{"formula": "AgZr2H3", "sg": "P4/nmm, No. 129", "case": "(001) surface plane", "xc": "RPBE", "DFT (RPBE) adsorption energy for H* [eV]": -0.11, "DFT (RPBE) adsorption energy for N* [eV]": -0.44, "difference in energy of adsorption (H minus N) at the GGA-RPBE level [eV]": 0.34}
{"formula": "L10 MnPd", "sg": "P4/mmm", "case": "(101) surface", "xc": "RPBE", "DFT (RPBE) adsorption energy for O* [eV]": -0.17, "ΔE_CO* (RPBE) [eV]": -0.83, "O adsorption energy minus CO adsorption energy (RPBE) [eV]": 0.66}